Calculated properties

Compound & System & Theory & Remark & HOMO level of the slab's upper half relative to vacuum [eV] & E$_{CBM}$ − E$_{vac}$ for the slab's top half [eV] \\
\hline
α-quartz SiO$_{2}$(0001) slab with 9.7 F per nm², in which 1.4 O per nm² had each been exchanged for 2 F & 1.44 nm² cell & HSE06//r2SCAN+rVV10 & - & -10.53 & -1.88 \\
initially clean monoclinic WO$_{3}$(001) with 3.7 HF per nm² adsorbed & 1.08 nm² cell & r2SCAN+rVV10 & - & -8.32 & -6.21 \\
initially bare rutile GeO$_{2}$(110) surface at HCl coverage of 8.4 nm⁻² & 1.07 nm² cell & r2SCAN+rVV10 & sensitive to the slab's thickness & -7.10 & -5.47 \\
initially bare hexagonal La2O3(0001), after replacing 1.7 O per nm² by 2 F each & 1.20 nm² cell & HSE06//r2SCAN+rVV10 & - & -6.55 & -1.17 \\
Si(111) (top Si atoms each bonded to one OH) after replacing 7.8 OH/nm² with F & 1.15 nm² cell & r2SCAN+rVV10 & this method missed its lab check on level shifts & -6.68 & -5.52 \\